At the PET-MAD-S 1.6+D3(BJ) (machine-learned potential) level, As1 Cd1 P1 Sr2 [Cmc21] shows a shear modulus (Hill average) of 28.45 GPa, a Young's modulus (Hill average) of 70.84 GPa, a Poisson's ratio (Hill average) of 0.245, a longitudinal speed of sound in a polycrystal of 4.198 km/s, a transverse speed of sound in a polycrystal of 2.439 km/s and an elastic Debye temperature of 267.5 K.
At the SevenNet-0 (machine-learned potential) level, Ga1 Ir3 Zn2 [Cmmm] shows a shear modulus (Hill average) of 43.94 GPa, a Young's modulus (Hill average) of 124.0 GPa, a Poisson's ratio (Hill average) of 0.411, a longitudinal speed of sound in a polycrystal of 4.372 km/s, a transverse speed of sound in a polycrystal of 1.697 km/s and an elastic Debye temperature of 237.1 K.